## S (sulphur) (P3_221, trigonal), [1-100]–[11-20] shear strain: +2.4%
rVV10 results
computed electronic band gap: 1.7 eV
measured: unstrained S (Fddd): band gap 2.65 eV (298 K)

## ordered GaP0.2As0.8 (I-4m2, tetragonal)
DFT (PBEsol) results
harmonic mean of the directional hole effective masses: 0.098 m0
isotropic shear modulus μ (Hill approximation): 45.04 GPa
modulus of elasticity (Hill average): 111.9 GPa
stiffness matrix element C11: 140.3 GPa
stiffness matrix element C12: 25.09 GPa

## ordered Al0.5In0.5Ni (P6_3/mmc, hexagonal)
SevenNet-0 (machine-learned potential) results
stiffness matrix element C44: 37.33 GPa
ν (Hill average): 0.358
longitudinal wave velocity of the polycrystalline aggregate: 4.703 km/s
transverse wave speed c_T in a polycrystalline solid: 2.214 km/s
Debye temperature from elastic constants: 303.3 K

## HfNiCuIn (F-43m), -2% biaxial strain in the (001) plane
HSE06 hybrid DFT results
lowest zone-centre optic mode frequency (negative when imaginary): 133.9 cm^-1

## YGe3 (Cmcm, orthorhombic), +1.6% equibiaxial strain in (010)
MACE-MPA-0 (machine-learned potential) results
volume: 22 Å³/atom

## ordered Na0.5Li0.5AlO2 (R-3m, rhombohedral), 1:1 superlattice
r2SCAN meta-GGA results
κ_lat ⊥ c at 300 K: 25.07 W/(m·K)
lattice thermal conductivity in the c direction at 300 K: 6.625 W/(m·K)

## CuInSTe (I2_12_12_1, orthorhombic)
DFT (PBEsol) results
lowest zone-centre optic mode frequency (negative when imaginary): 56.23 cm^-1

## WPt2 (Immm, orthorhombic)
r2SCAN meta-GGA results
formation energy: -0.3 eV/atom

## NaLiCuPS4 (I-4, tetragonal), -0.8% equibiaxial strain in (001)
HSE06 hybrid DFT results
computed smallest direct gap: 3.493 eV

## chalcopyrite magnesium silicon nitride, uniaxial strain ε = +3% along [110]
r2SCAN meta-GGA results
unit cell dimension a: 4.667 Å
c-axis length: 7.796 Å
mass per unit volume: 3.146 g/cc
mean distance to the closest neighbouring atom: 1.838 Å
shortest Si nearest-neighbour distance: 1.750 Å
longest center-to-vertex distance in the Si coordination polyhedron: 1.755 Å
measured: unstrained MgSiN2 (Pna21): density 3.12 g/cm³ (X-ray density, X-ray powder diffraction)

## ordered Sn0.5Ge2.5Pb (Cmm2, orthorhombic)
rVV10 results
density of states N(E) averaged over approximately E_F ± 0.2 eV: 0.206 states/eV per atom

## CaMgGe (F-43m, cubic), lattice parameters set to CaMgSi values
HSE06 hybrid DFT results
computed smallest direct gap: 1.728 eV